Relaxed structures from a DFT study of the gas-phase ligand exchange PtF6 + In(CH3)3 → Pt(CH3)F5 + In(CH3)2F

They can include metastable forms and fragments. Learned potentials proposed many of the starting structures.

The products' complex (3 C, 6 F, 9 H, 1 In and 1 Pt atoms, triplet), relaxed in ωB97X-D3(BJ):
20
pbc="F F F"
Pt 1.02 -1.13 -1.099
F 0.764 -2.986 -1.363
F -0.266 1.791 2.233
F 0.59 -1.167 0.906
F 1.16 0.868 -0.655
F 1.342 -0.916 -2.951
F -1.321 -0.301 -0.87
In -0.483 0.653 0.675
C -2.354 -0.465 1.994
H -2.318 0.176 2.879
H -3.15 -0.328 1.256
H -1.819 -1.421 2.002
C 2.967 -1.447 -0.803
H 3.056 -1.916 0.186
H 3.451 -0.463 -0.845
H 3.301 -2.11 -1.61
C -1.463 2.726 -0.44
H -2.284 2.22 -0.956
H -1.659 3.317 0.459
H -0.535 2.9 -0.996

The reactants' complex (3 C, 6 F, 9 H, 1 In and 1 Pt atoms, triplet), relaxed in ωB97X-D3(BJ):
20
pbc="F F F"
Pt 1.584 1.915 0.932
F 3.427 2.248 0.797
F 1.222 3.724 0.564
F 1.642 2.292 2.775
F -0.389 1.337 0.935
F 1.359 1.292 -1.005
F 1.774 -0.11 1.162
In 0.181 -0.327 -0.251
C -1.746 0.67 -1.626
H -1.927 -0.066 -2.414
H -2.467 0.752 -0.807
H -1.124 1.543 -1.849
C 0.233 -2.112 -1.42
H 0.611 -1.834 -2.413
H -0.77 -2.549 -1.491
H 0.927 -2.802 -0.92
C -1.091 -1.462 1.672
H -0.305 -1.148 2.367
H -1.998 -0.853 1.617
H -1.144 -2.512 1.373

The reactants' complex (3 C, 6 F, 9 H, 1 In and 1 Pt atoms, triplet), relaxed in ωB97X-D3(BJ):
20
pbc="F F F"
Pt 0.246 0.424 -2.624
F 0 -1.346 -1.624
F -0.813 -0.06 -4.098
F 1.225 0.831 -0.865
F 1.791 -0.126 -3.546
F -1.327 0.901 -1.404
F 0.436 2.161 -3.322
In -0.339 -0.196 0.145
C -0.209 1.979 1.459
H 0.867 1.955 1.653
H -0.557 2.529 0.578
H -0.897 1.839 2.298
C -1.677 -1.093 1.552
H -1.79 -2.143 1.251
H -2.633 -0.558 1.465
H -1.273 -1.015 2.569
C 1.654 -1.466 1.103
H 2.361 -0.913 0.477
H 1.323 -2.451 0.758
H 1.611 -1.252 2.175
